{"compound": "sylvanite (AuAgTe4)", "method": "r2SCAN+rVV10", "heat of formation [eV/atom]": -0.1}
{"compound": "Ca3SeO6", "space_group": "R-3, rhombohedral", "system": "p-type carriers", "method": "r2SCAN + spin-orbit coupling", "peak τ-scaled power factor σS²/τ at 300 K [×10¹⁰ W/(m K² s)]": 14, "peak τ-scaled power factor σS²/τ at 600 K [×10¹⁰ W/(m K² s)]": 21, "peak τ-scaled power factor σS²/τ at 900 K [×10¹⁰ W/(m K² s)]": 21}